Calculated properties

Crystal  Symmetry  Method  Result
YScTeS  R3m, No. 160  r2SCAN meta-GGA  sunlight absorbed by an opaque piece 53 %; daylight through a 10 nm film 44 %; width of hyperbolic range 0.00 eV; mean interband ε2 from 800 to 2500 nm 32
Y2Rh4GaGe3  P-4m2  r2SCAN meta-GGA  states at the Fermi level 0.65 per eV per atom
HoRhZn  Pnma  r2SCAN meta-GGA  field gradient Vzz (Rh) -7.76 ×10²¹ V/m²; field gradient's asymmetry (Rh) 0.76; field gradient Vzz (Zn) -2.52 ×10²¹ V/m²; field gradient's asymmetry (Zn) 0.31; quadrupole coupling size (Zn) 7.43 MHz; highest NQR line (Zn) 2.19 MHz
Pd2PtTe4  C2/m, No. 12  r2SCAN meta-GGA  mean Bader basin volume (Pd) 18.3 Å³; mean Bader basin volume (Pt) 20.5 Å³; mean Bader basin volume (Te) 27.0 Å³
AcScZn2Al2  P-3m1, No. 164  r2SCAN meta-GGA  plasma frequency 3.83 eV; rms Fermi velocity 5.09 ×10⁵ m/s; resistivity times mean free path 18.3 ×10⁻¹⁶ Ω m²; lowest plasma frequency 2.17 eV; highest plasma frequency 4.44 eV; resistivity times mean free path along best axis 14.1 ×10⁻¹⁶ Ω m²
ThSb (thorium monoantimonide)  Pm-3m, No. 221  r²SCAN+rVV10  nearest neighbours (Th–Sb) 3.34 Å
Mn2Si2O7  C2/m, No. 12  r²SCAN+U  electron mass (at 8° from [10−1]) 8.5 m_e; electron mass (across that direction) 1.0 m_e
Cs3U2O6(AsO4)  C2/c  r2SCAN meta-GGA  energy of formation -2.65 eV per atom